First-principles data

## Mg4Cd2Y3Ag3 (Imm2, #44)
DFT (PBEsol) results
bulk modulus B0: 63 GPa

## Mg2Cd2Te3S (Cm, #8)
DFT (PBEsol) results
bulk modulus B0: 42 GPa

## SrCaRhAgN (Pmmm, #47)
BEEF-vdW results
bulk modulus B0: 62 GPa

## RhIn2 (I4/mcm, #140)
DFT (PBEsol) results
bulk modulus B0: 96 GPa

## CoNiCu2 (P3m1)
MACE-MPA-0 (machine-learned potential) results
bulk modulus B0: 160 GPa

## In2Al2PSbAs2 (Cmm2, #35)
HSE06 hybrid DFT results
bulk modulus B0: 65 GPa

## Ca2Y4HfTiP8 (C2/m)
PET-OMAD-S (machine-learned potential) results
bulk modulus B0: 86 GPa

## Zr2Co2Al (Immm, #71)
SevenNet-l3i5 (machine-learned potential) results
bulk modulus B0: 132 GPa

## ordered Nb3Te0.5S0.5 (Pm-3, #200)
r2SCAN meta-GGA results
bulk modulus B0: 171 GPa

## Fe7Ir (I4/mmm, #139)
MACE-MPA-0 (machine-learned potential) results
bulk modulus B0: 197 GPa

## Ti4PdZn (P4/mmm)
DFT (PBEsol) results
bulk modulus B0: 137 GPa

## Ti4Pt2SiGe3 (Amm2, #38)
PET-MAD-S 1.6 (machine-learned potential) results
bulk modulus B0: 142 GPa

## VMoSi (P-62m, #189)
MACE-MPA-0 (machine-learned potential) results
bulk modulus B0: 193 GPa

## Y3InS (Cmcm)
PET-OMat-S (machine-learned potential) results
bulk modulus B0: 63 GPa

## Cd3ZnSe3Te (Cm, #8)
PET-OMat-S (machine-learned potential) results
bulk modulus B0: 43 GPa

## Ti2RuNi2Al5 (P4/mmm, #123)
MACE-MPA-0 (machine-learned potential) results
bulk modulus B0: 146 GPa